Computed values

| Compound | Space group | Case | Method | Remark | Result |
|---|---|---|---|---|---|
| polar orthorhombic ZrO2 (space group 29) with cation-site Mn at 3.12% and compensating O vacancies on 1.56% of the O sublattice | - | stress-free, one quasi-random Zr31MnO63 cell, single domain, axis 1 the long one and 3 along the polarization as counted from fluorite | DFT-LDA | not checked against measurements | e33 -1.64 C m⁻²; e31 -1.07 C m⁻²; e32 -1.69 C m⁻²; e15 -0.16 C m⁻²; e24 0.75 C m⁻² |
| amorphous SiO2 with 4.1×10¹⁴ OH/cm² | - | full inhibitor layer of butylamine (bound by BuNH2 + OH* → C4H10N* + H2O), 1.45 nm² cell, 3.4 molecules per nm² | r2SCAN+rVV10 | one patch of a glass that a learned potential made; the full layer is unfavourable at 200 °C and 100 Pa; the slab has a lower form; this layer may not form | diameter of the largest hole left once the weakest-bound molecule is removed 2.5 Å; van der Waals footprint of the molecules as a fraction of the surface area 0.85; largest gap diameter 2.6 Å; mean thickness of the molecular layer, from the surface to each molecule's top atom 3.7 Å |
| Si3N4 (silicon nitride) | - | knocked-on silicon atom, β-Si3N4 structure, bonded to 4 N, 182-atom cell at 0 K, kicked about 3° off [11-20], 25° from pointing at a bonded neighbour, on a line that passes 0.7 Å from the N atom 1.6 Å ahead, one trajectory after a recoil of 39.1 eV | HSE06 on r2SCAN geometries | not checked against measurements | excess potential energy ΔE_pot over the pristine lattice at the trajectory's highest-energy snapshot 33.06 eV |
| diamond cubic silicon | - | Ge–B defect pair (Ge_Si–B_Si), charge -1, C3v symmetry | RPBE at r2SCAN's lattice | - | ⟨d(B–Si)⟩ (defect B, 3 neighbors, 64-site cell, 1 k-point) 2.077 Å |
| aqueous conversion of [Ti(C2H5O2)(OH)3] (distorted trigonal bipyramidal, singlet, ligand bound by 1 alcohol O and 1 alcohol OH, protonated at coordinated alcohol O) to [Ti(C2H5O2)(OH)3(H2O)] (octahedral, singlet, ligand bound by 1 alcohol O and 1 alcohol OH, protonated at coordinated alcohol O) | - | balanced by liquid water; ligand, in any protonation state: ethylene glycol | PBE0-D3(BJ)/SMD//B3LYP-D4 with no outer waters | not checked against measurements | change in standard Gibbs free energy at 25 °C 20.1 kJ mol⁻¹ |
| Ag_2/MgO(100) (clean surface) | - | unreacted with the surface | HSE06+D3(BJ)//r2SCAN+rVV10 | the same calculation in r2SCAN+rVV10 missed its lab check | energy of the heaped or upright form less the flat-lying form -0.04 eV |
| Si-terminated C54-TiSi2(111) with subsurface interstitial N | - | axes a < b < c, the most weakly bound atom of an adsorbed layer of 4.4 N atoms/nm² (3 per cell), with the others left on the surface, most stable site up to 2.15 Å deep | BEEF-vdW on rescaled rev-vdW-DF2 geometries | the same calculation in rev-vdW-DF2 missed its lab check on pure metals; the clean surface is partly reconstructed | ΔE vs. N(ads) 1.11 eV |
| Si0.5Ge0.5(100), with OH on each dimer's Si and H on its Ge, on alternate sides of the row | - | etch step (*Ge)(*GeH)(*Si)Si(OH) + HF(g) → (*GeH)(*Si)SiF(OH) + *GeH (HF breaking the Si-Ge back bond), at the Si that starts bonded to O at 1.66, Si at 2.36, Ge at 2.39 and Ge at 2.47 Å, whose 2.39 Å bond breaks, 1.22 nm² cell | r2SCAN+rVV10 | this method missed its lab check on barriers; one random arrangement of the alloy | activation energy from the adsorbed state 1.70 eV; ΔE‡ measured from the separated reactants 0.98 eV; ΔE‡_rev 1.76 eV |
| 3R-stacked bilayer MoSe2 (AbA BcB) | - | under a vertical pressure of 2 GPa, sites lettered from the bottom, anions in capitals | HSE06 on r2SCAN+rVV10 geometries | not checked against measurements | VBM at Γ relative to the vacuum level above -5.441 eV; VBM weight on layer 1 from the bottom 47 %; VBM weight on layer 2 from the bottom 53 %; E_CBM(K) − E_vac (top side) -3.904 eV; proportion of the conduction-band-edge state localised in layer 1 from the bottom 100 %; proportion of the conduction-band-edge state localised in layer 2 from the bottom 0.00 % |
| an antiparallel bilayer of HfSe2 sliding from AbC AcB to AbC BaC stacking | - | at -2% biaxial strain, sites lettered from the bottom, anions in capitals | optB86b-vdW | not checked against measurements; rough, as the gap is nearly or fully closed; sensitive to the choice of valence shells | shear DW energy (FK model) 0.656 eV/nm; line energy of a tensile domain wall in the Frenkel-Kontorova model 1.051 eV/nm; FK-model width of a tensile domain boundary 7.27 nm |
| Σ99 (771)[1-10] symmetric tilt grain boundary in fcc Rh | - | - | r2SCAN meta-GGA | this method missed its lab check; a lower structure may exist | grain-boundary energy γGB 1.15 J/m^2; ΔV/A 0.15 Å |
| a Si dangling bond (backed by one Ge, one O and one Si) with added H near the interface of HfO2/SiO2 on Si0.5Ge0.5(001) strained to Si | - | 0.6 Å into the Si0.5Ge0.5 from interface 1, the upper (001) face of Si0.5Ge0.5 against SiO2 | HSE06 hybrid DFT | one site in one model; a lower structure may be missing; includes a wider rearrangement of the stack; this method missed its lab check | binding energy (positive if bound) relative to interstitial H 6.7 Å into the Si0.5Ge0.5 (Fermi level at the VBM of Si0.5Ge0.5) 2.47 eV |
| AlN(0001), with OH on three in four of the top Al atoms and H2O on the rest | - | etch step *Al + *OH + HF(g) + H2O(g) → *Al-F + H2O(g) + H2O(g) (HF turning OH into H2O, with H2O as the proton's relay), 1.00 nm² cell | RPBE//r2SCAN+rVV10 | not checked against measurements; other bonds change too; the polar slab has an unscreened field; the surface is metastable, as it has a lower form | relative energy of the separated products (separated reactants = 0) -0.54 eV; energy of reaction from infinitely separated reactants to surface-bound products prior to desorption -0.44 eV; energy change on desorption of both gaseous product molecules -0.11 eV |
| pristine p(2×2)-reconstructed Ge(100) with buckled dimers | - | Ge atom (in GeH3; bonded to 3 H, and to Ge of the surface) of reacted GeH4 (split into GeH3 (on Ge) and H (on Ge)), coverage 0.78 per nm² | r2SCAN ΔSCF on r2SCAN+rVV10 geometries | its lab check passed, but had no case like this; a 3p hole stands in for the 3d one; other products may be lower | Ge 3d5/2 binding energy (referenced to the vacuum level of the adsorbate-free surface, calibrated to one measured line) 34.82 eV; Ge 3d5/2 core-level shift with respect to the substrate line 1.02 eV; Ge 3d5/2 initial-state shift vs. the substrate line 0.04 eV; final-state contribution to the Ge 3d5/2 core-level shift relative to the substrate peak 0.98 eV |
| a-In–Ga–Zn–O with cation ratio In:Ga:Zn = 3:1:2 | - | O atom (bonded to 3 In and 1 Zn; 3.48 Å from the defect) at interstitial H (charge -1; as a hydroxyl; nearest metals Ga at 2.3 Å, In at 2.7 Å, In at 2.7 Å, Zn at 3.1 Å and In at 3.2 Å) | LAK on r2SCAN geometries | such values missed their lab check; a learned potential made the glass; metals trap two of the electrons, and in HSE06 such forms are almost never as stable as charge +1; includes a lasting rearrangement of the glass; the sign means little, as η is near 1 | NQCC C_Q for ¹⁷O 2.07 MHz |
| aqueous Si-Ge scission with OH⁻ as the etching species (SiH2(OH)-Ge(GeH3)3 cluster for SiGe) | - | 3 further explicit waters, etchant at 1 mol/L, associative path | r2SCAN-D4/SMD//B3LYP-D4 | this method missed its lab check; ωB97M-V's barriers for Ge and SiGe are far above those from measured etch rates | free energy of activation ΔG_act (25 °C, max. rise from reactants or any prior minimum) 53.9 kJ mol⁻¹; log10 of the reaction rate per bond in 1/s from the Eyring equation at 25 °C with 1 M etchant 3.4 |
| interstitial O in amorphous Ga-Zn oxide (Ga:Zn = 1:5) | - | at a site where it rests at charge 0 as a peroxide ion, with O bonded to Ga at 1.94 Å, Zn at 2.05 Å, Zn at 2.23 Å, and O bonded to Zn at 1.97 Å, Zn at 2.14 Å | HSE06 (relaxed in HSE06) | a learned potential made the glass; not checked against measurements, and a related check on crystals missed; the RPA puts such levels lower in energy; one site in one model | (0/2-) CTL below the CBM 1.13 eV |
| hydroxyl-covered anatase TiO2(001) with a terminal OH density of 4.7 × 10¹⁴ cm⁻² | - | surface O atom (bonded to Ti, and to Ti of the adsorbate; accepting an H bond from O; 0.3 Å below the adsorbate-free surface's top heavy atom) beside the adsorbed product of the step O-H* + O-Ti(NMe2)3* → (O)2Ti(NMe2)2* + HNMe2 (earlier: Ti(NMe2)4 binds at O-H and loses NMe2 as HNMe2), coverage 0.78 per nm² | HSE06 ΔSCF on r2SCAN+rVV10 geometries | its lab check passed, but had no case like this; the real surface's full reconstruction is left out; the product may have lower forms | O 1s binding energy (referenced to the vacuum level of the adsorbate-free surface, calibrated to one measured line) 535.90 eV; O 1s core-level shift with respect to the substrate line 0.15 eV |
| gaseous GeEt2 | - | - | PBE0-D3(BJ) | - | Ge-C internuclear separation (center-ligand) 1.995 Å; IAO atomic charge at the Ge center 0.50 e; net Bader charge on the Ge center 0.83 e |
| bare RuAl (110) substrate | - | surface Ru atom (bonded to 6 Al and 4 Ru, and to Al of the adsorbate; level with the adsorbate-free surface's top heavy atom) beside intact adsorbed AlMe2(OiPr), coverage 1.00 per nm² | r2SCAN ΔSCF on r2SCAN+rVV10 geometries | its lab check passed, but had no case like this; at best metastable, as a reacted form is lower | Ru 3d5/2 core-level shift with respect to the substrate line -0.16 eV; Ru 3d5/2 initial-state shift vs. the substrate line -0.09 eV; final-state contribution to the Ru 3d5/2 core-level shift relative to the substrate peak -0.07 eV |
| CH2CN* fragmentation step giving CH2* + CN* on a NiSi(111) slab with an Ni/Si mixed termination | - | - | rev-vdW-DF2 | not checked against measurements | reaction energy relative to isolated adsorbed species, without coadsorbate interactions 0.57 eV |
| ZrN (zirconium nitride) | Fm-3m | substitutional Cu impurity at the Zr site, rich limits set by the pure elements or spontaneous vacancies, ignoring other compounds | r2SCAN meta-GGA | not checked against measurements | solution energy of Cu under Zr-rich conditions, relative to bulk Cu 3.58 eV; solution energy of Cu under N-rich conditions, relative to bulk Cu 1.36 eV |
| gas-phase dissociative ionization e⁻ + MeOCH2CH2OMe → CH3OCH2CH2OCH2 + H⁺ + 2 e⁻ | - | parent molecule: 1,2-dimethoxyethane | r2SCAN-D4//ωB97X-D3(BJ) | - | thermodynamic threshold (T = 0 K) 17.48 eV |
| wurtzite GaN with Li on 12.5% of the cation sites and Zr on 25% of the cation sites | - | stress-free, one quasi-random Ga30Zr12Li6N48 cell | HSE06 hybrid DFT | not checked against measurements | cell parameter a 3.336 Å; unit-cell parameter c 5.121 Å |
| am-InGaZnO4 | - | O atom (of a hydroxyl; neighbours In at 2.23 Å (which has 5 O), In at 2.31 Å (6 O), In at 2.34 Å (3 O); H at 0.977 Å; 0.98 Å from the defect) at interstitial H (charge -1; as a hydroxyl; nearest metals In at 2.5 Å, In at 2.5 Å, In at 2.6 Å, Zn at 2.9 Å and Ga at 3.1 Å) | HSE06 ΔSCF on r2SCAN geometries | a learned potential made the glass; metals trap two of the electrons, and in HSE06 such forms are almost never as stable as charge +1; includes a lasting rearrangement of the glass; without the cell's charged background, about 0.2 eV higher per unit of positive charge | O 1s core-level binding energy shift relative to the O average in the defect-free film 1.94 eV |
| Ti–Ba pair (neutral atoms, isolated) | - | lowest electronic state found, head-on collision, by centre-of-mass energy | scalar-relativistic Hartree-Fock | not checked against measurements | distance of closest approach at 3000 eV 0.4341 Å |
| wurtzite ZnO containing 4.17 at.% strontium relative to total cations | - | stress-free, one quasi-random Zn46Sr2O48 cell, single domain | r2SCAN+rVV10 | not checked against measurements | C11 200 GPa; C12 128 GPa; C13 115 GPa; C33 206 GPa; C44 34 GPa |
| the gas-phase dissociative electron attachment e⁻ + Mg(NH2)2 → Mg(NH2)⁻ + NH2 | - | - | B2GP-PLYP-D3(BJ)//ωB97X-D3(BJ) | not checked against measurements | thermodynamic threshold (T = 0 K) 2.59 eV |
| the aqueous cleavage of the Ge-Si bond of GeH(GeH3)2-SiH3 (a cluster model of SiGe) by water | - | 3 further explicit waters, in pure water, direct path with no adduct | ωB97M-V/C-PCM//B3LYP-D4 | this method missed its lab check; the change with temperature is unreliable; ωB97M-V's barriers for Ge and SiGe are far above those from measured etch rates | base-10 logarithm of the per-bond Eyring rate (s⁻¹) in neat water at 80 °C -20.7; base-10 logarithm of the per-bond Eyring rate (s⁻¹) in neat water at 160 °C -15.8 |
| gaseous HfF2(OH)2 | - | name: difluorodihydroxohafnium | ωB97M-V without VV10//ωB97X-D3(BJ) | - | molecular dipole moment 3.36 D |
| gas-phase dissociation GaCl2(StBu) → GaCl2 + StBu | - | - | PBE0-D3(BJ)//ωB97X-D3(BJ) | not checked against measurements | BDE(0 K) 3.28 eV |
| a-In–Ga–Zn–O with cation ratio In:Ga:Zn = 1:3:6 | - | O atom (bonded to 1 In, 1 Ga and 2 Zn at 1.81 to 2.34 Å), defect-free, quenched sample 4 | r2SCAN meta-GGA | such values missed their lab check; a learned potential made the glass | NQCC C_Q for ¹⁷O -3.65 MHz; quadrupolar asymmetry 0.56 |